First-principles data

r2SCAN+U gives FeAu2InO6 (C2/c) an absolute local spin moment on Fe including SOC of 3.98 Bohr magnetons. r2SCAN+U predicts that Ca2MnTa2O8 (C2/c) has an absolute local spin moment on Mn including SOC of 4.22 Bohr magnetons. r2SCAN+U+rVV10 gives Rb2CrSnCl6 (C2/m) an absolute local spin moment on Cr including SOC of 3.46 Bohr magnetons. r2SCAN gives BaPtTaO6 (P312) an absolute local spin moment on Pt including SOC of 0.26 Bohr magnetons and a net μ_spin (SOC) of 0.78 μB per formula unit.